DFT results

CuMgO6Zn4 (P3) was studied in DFT-HSE06 (remark: doubtful: it includes the strain energy of another functional's geometry), where its formation energy equals -1.56 eV/atom.

Within DFT (LDA), Co4FeZr (F-43m) (remark: doubtful: it includes the strain energy of another functional's geometry) is found to have a formation energy of -0.18 eV/atom.

Hf2N6NbSi3 (P3m1) was studied in TM (remark: doubtful: it includes the strain energy of another functional's geometry), where its formation energy equals -0.82 eV/atom.

Within MS1, Ni9ZnSn2 (P4/mmm) (remark: doubtful: it includes the strain energy of another functional's geometry) is found to have a formation energy of -0.16 eV/atom.